DFT results

Ga3Al5N7P in P3m1; DFT (r2SCAN); volume per atom 11.7 Å³/atom
tetragonal Ti3Fe4Ga in P4/mmm, under biaxial strain of +1.5% in the (001) plane; DFT (r2SCAN); volume per atom 12.7 Å³/atom